| crystal | system | method | remark | electron affinity [eV] |
|---|---|---|---|---|
| InGaS2 | sheet, -0.5% biaxial strain in its plane | r2SCAN | doubtful | 4.35 |